First-principles data

Formula, Symmetry, Case, Functional, Remark, Electron affinity [eV], experiment
CsBC3BrF9, P213, "(210) surface, ending in F (out of CsBF2) over F (out of CF4), CF (out of C2F), F (out of 4 F), F, C, F (out of BF), B (out of BF), CsBr2F2, F, CF, 3 F (out of 4 F), C (out of C2F), CF3 (out of CF4), CsBF2, C2F2, CsBF (out of CsBF2) and CF4, from the bulk band edges", HSE06 hybrid DFT, -, 1.01, -
BaUTiO6 (100) surface, "P2_1/c, No. 14", "Ba termination above O, from the bulk band edges", HSE06 hybrid DFT, -, 0.79, -
Ba8Sb4H2O (101) surface, "I4/mmm, No. 139", "BaO termination above Ba, from the bulk band edges", r²SCAN+rVV10, -, 1.48, -
tin monoxide (001) surface, "Cmce, No. 64", "Sn termination above O, from the bulk band edges", HSE06 hybrid DFT, -, 3.29, "SnO (P4/nmm): electron affinity = 3.8 eV (printed film about 4 nm thick, UPS)"
BiAlF6 (11-20) surface, "R-3, No. 148", "F termination above 2 F, from the bulk band edges", HSE06 hybrid DFT, -, 2.75, -
Gd2OSe2 (101) surface, "Pnma, No. 62", "Se (out of GdSe2) termination above GdSe (out of GdSe2) and GdSe, from the bulk band edges", r2SCAN meta-GGA, -, 4.08, -
SrSmCuS3, Pnma, "(101) surface, ending in Cu over half a plane of S and S, from the bulk band edges", r2SCAN meta-GGA, 4f levels left out, 4.24, -
LiCa2C3H (100) surface, "P4/mbm, No. 127", "Ca termination above C, from the bulk band edges", r2SCAN meta-GGA, -, 0.30, -
BaCu2SnSe4, Ama2, "(011) surface, ending in Se over 2 Cu, from the bulk band edges", r²SCAN+rVV10, -, 4.35, -
lead sulfide (111) surface, "Cmcm, No. 63", "PbS termination above PbS, from the bulk band edges", HSE06 hybrid DFT, -, 3.50, PbS (Fm-3m): electron affinity = 4.6 eV (300 K)
Sr3CoIrO6 (10-11) surface, "R-3c, No. 167", "O termination above SrCo, from the bulk band edges", r2SCAN meta-GGA, -, 2.88, -
K4P2S6·4H2O (010) surface, "P2_1/c, No. 14", "K termination above KS, from the bulk band edges", HSE06 hybrid DFT, -, 1.11, -